the reaction Ru(CH2CHCHCH2)(PhEt)* → Ru(CH2CHCHCH)(PhEt)* + H* on Ru(10-15) (PhEt: ethylbenzene) was studied in harmonic transition-state theory on RPBE//rev-vdW-DF2, where its log10 of the forward rate coefficient in s⁻¹ at 200 °C equals 4.3, its log10 of the forward rate coefficient in s⁻¹ at 300 °C equals 5.7, its log10 of the forward rate coefficient in s⁻¹ at 400 °C equals 6.7, its log10 of the reverse rate constant in s⁻¹ at 300 °C, per site at unit coverages equals -4.4 and its log10 of the fraction of gas-phase collisions with the surface that lead to reaction at 300 °C equals 0.0.
CH3OH(a) → CH3O(a) + H(a) on the Mo(110) surface with a preadsorbed bromine density of 6.2 atoms/nm² (supercell area of 1.12 nm²) was studied in harmonic transition-state theory on rev-vdW-DF2 (remark: this method missed its lab check on clean surfaces' barriers), where its log10 of the forward rate coefficient in s⁻¹ at 200 °C equals 10.5, its log10 of the forward rate coefficient in s⁻¹ at 300 °C equals 11.0, its log10 of the forward rate coefficient in s⁻¹ at 400 °C equals 11.4 and its log10 of the reverse rate constant in s⁻¹ at 300 °C, per site at unit coverages equals -0.9.